Calculated properties

Crystal	Space group	Case	Theory	Remark	Result
Ba2SrCr2O8	R3m, No. 160	-	r2SCAN+rVV10	-	DOS within ~0.4 eV of EF 0.388 states/eV per atom; electron spin polarization in an energy window around EF 100 %; maximum local spin moment 0.911 Bohr magnetons
Ti6PtSn	Pm-3, No. 200	neutral V_{Sn} center, 32-atom cell	DFT-r2SCAN	-	DOS within ~0.4 eV of EF 1.139 states/eV per atom
Nb6Ta3Mo2Ti	Immm, No. 71	-	DFT-r2SCAN	-	DOS within ~0.4 eV of EF 1.182 states/eV per atom; formation energy referenced to the Immm phases of Nb6Mo5Ti and Nb6Ta5Ti 6.696 meV per atom
Mn4AuC2As	P-6m2, No. 187	-	DFT-r2SCAN	-	DOS within ~0.4 eV of EF 0.430 states/eV per atom; electron spin polarization in an energy window around EF -14.93 %; maximum local spin moment 2.739 Bohr magnetons
Sc4ZrNi2Bi	Fmmm, No. 69	-	DFT-r2SCAN	-	DOS within ~0.4 eV of EF 0.951 states/eV per atom
Ag8CuSn2	C2/m, No. 12	-	DFT-HSE06	-	DOS within ~0.4 eV of EF 0.243 states/eV per atom
Ni5Sb2	P-1, No. 2	Mn_{Ni} center (site 3 of 4), 1 in 20	DFT-r2SCAN	-	DOS within ~0.4 eV of EF 0.699 states/eV per atom; electron spin polarization in an energy window around EF -4.59 %; cell spin magnetic moment 4.604 Bohr magnetons; maximum local spin moment 3.814 Bohr magnetons
rocksalt gallium telluride	-	Pb_{Ga} center, 1 in 27	DFT (LDA)	doubtful	DOS within ~0.4 eV of EF 0.483 states/eV per atom